Calculated properties

Task: estimate the r2SCAN result for the a-SiO2/a-HfO2 heterostructure with a ternary oxide interlayer of 75 cation% Ta and 25 cation% C (remark: a learned potential made the glass).
Answer: threshold voltage shift -0.444 V, thickness increment Δt 3.44 Å and relative energy per cation (crystalline oxide = 0) 0.188 eV

Q: What does r2SCAN give for the a-SiO2/a-HfO2 heterostructure with a ternary oxide interlayer of 50 cation% Ag and 50 cation% W (remark: a learned potential made the glass)?
A: The threshold voltage shift is -0.657 V, the thickness increment Δt is 3.15 Å and the relative energy per cation (crystalline oxide = 0) is -0.077 eV.

Q: What does r2SCAN give for the a-SiO2/a-HfO2 heterostructure with a ternary oxide interlayer of 50 cation% Sc and 50 cation% Sr (remark: a learned potential made the glass)?
A: The threshold voltage shift is -0.715 V, the thickness increment Δt is 2.29 Å and the relative energy per cation (crystalline oxide = 0) is -0.525 eV.